Calculated properties

According to DFT-r2SCAN, Sc₃Rh₄Sb [R3̄m] has a mean Bader charge on scandium atoms of 1.58 e, a mean Bader charge on rhodium atoms of -1.19 e and a mean Bader charge on antimony atoms of 0.00 e.

According to r2SCAN+rVV10, CuCoMnTe₃ [P2₁/m] has a mean Bader charge on copper atoms of 0.15 e, a mean Bader charge on cobalt atoms of 0.14 e, a mean Bader charge on manganese atoms of 0.85 e and a mean Bader charge on tellurium atoms of -0.38 e.

At the DFT-r2SCAN level, PdCu6Au12 [R-3] shows a mean Bader charge on palladium atoms of 0.07 e, a mean Bader charge on copper atoms of 0.37 e and a mean Bader charge on gold atoms of -0.19 e.

At the r2SCAN+U level, Cs₂AcPu₂O₇ [I4/mmm] shows a mean Bader charge on cesium atoms of 0.83 e, a mean Bader charge on actinium atoms of 2.31 e, a mean Bader charge on plutonium atoms of 2.46 e and a mean Bader charge on oxygen atoms of -1.27 e.